{"formula": "monoclinic As3 P1 Sr6", "sg": "Cm", "xc": "DFT (PBEsol)", "incompressibility [GPa]": 36}
{"formula": "trigonal Al6 As1 N4 P1", "sg": "P3m1", "xc": "PET-OMAD-S (machine-learned potential)", "incompressibility [GPa]": 121}
{"formula": "CuPt-ordered In₂AsSb", "xc": "PET-OMAD-S (machine-learned potential)", "incompressibility [GPa]": 45}
{"formula": "rhombohedral Co3 Cu1 Ta2", "sg": "R3̄m", "xc": "r2SCAN meta-GGA", "remark": "doubtful: the cells may be in different spin or electronic states, so their differences needn't come from the stated change", "incompressibility [GPa]": 254}
{"formula": "Cd2BeZnS3Se", "sg": "Pm", "xc": "DFT (PBEsol)", "incompressibility [GPa]": 68}
{"formula": "cubic Au1 Fe4 Zr1", "sg": "F4̄3m", "xc": "DFT (PBEsol)", "remark": "doubtful: two programs disagree under PBEsol", "incompressibility [GPa]": 179}
{"formula": "tetragonal Al1 Ga2 Ta1", "sg": "I4/mmm", "xc": "PET-OMat-S (machine-learned potential)", "incompressibility [GPa]": 130}
{"formula": "trigonal As2 Sr3", "sg": "P3̄m1", "xc": "PET-MAD-S 1.6 (machine-learned potential)", "remark": "doubtful: it relaxed to a cell whose proportions differ from the given one's by over 8%", "incompressibility [GPa]": 31}
{"formula": "rhombohedral Ir1 Rh1", "sg": "R3̄m", "xc": "DFT (PBEsol)", "incompressibility [GPa]": 345}
{"formula": "orthorhombic Ir2 La2 Zn1", "sg": "Immm", "xc": "PET-OMat-S (machine-learned potential)", "incompressibility [GPa]": 101}
{"formula": "monoclinic Ag2 Au1 La2 Pd4 Pt3", "sg": "Pm", "xc": "PET-MAD-S 1.6 (machine-learned potential)", "incompressibility [GPa]": 120}
{"formula": "rhombohedral As2 Cd1 K3 Rb1", "sg": "R3m", "xc": "SevenNet-0 (machine-learned potential)", "incompressibility [GPa]": 12}
{"formula": "tetragonal Mg3 Os1 Sc2", "sg": "P4/mmm", "xc": "DFT (PBEsol)", "incompressibility [GPa]": 59}
{"formula": "orthorhombic C1 Hf2 N2 Ta2", "sg": "Imm2", "xc": "HSE06 hybrid DFT", "incompressibility [GPa]": 268}
{"formula": "triclinic Ag1 Ca1 K1 S1 Se1", "sg": "P1̄", "xc": "DFT (PBEsol)", "incompressibility [GPa]": 18}
{"formula": "Ni2SnPbO6", "sg": "R3", "xc": "HISS", "incompressibility [GPa]": 186}
{"formula": "cubic Fe1 Mn1 Nb1 Sn1", "sg": "F4̄3m", "xc": "DFT-LDA", "incompressibility [GPa]": 237}
{"formula": "tetragonal Ca1 Ga1 Ti1", "sg": "P4/nmm", "xc": "PET-MAD-S 1.6 (machine-learned potential)", "incompressibility [GPa]": 64}
{"formula": "orthorhombic F1 O4 Ta1 Zr1", "sg": "P222₁", "xc": "DFT (PBEsol)", "incompressibility [GPa]": 165}
{"formula": "cubic Nb1 Ru2", "sg": "Fd3̄m", "xc": "SG4", "incompressibility [GPa]": 283}
{"formula": "CaSnTe2", "sg": "R-3m", "xc": "PET-OMat-S (machine-learned potential)", "incompressibility [GPa]": 37}
{"formula": "Ca2AgIn", "sg": "P4/mmm", "xc": "DFT (PBEsol)", "incompressibility [GPa]": 40}
{"formula": "WC-type MoC", "xc": "r2SCAN meta-GGA", "incompressibility [GPa]": 362}
{"formula": "cubic Mo1 Pd1 Ta2", "sg": "Fm3̄m", "xc": "DFT-LDA", "incompressibility [GPa]": 249}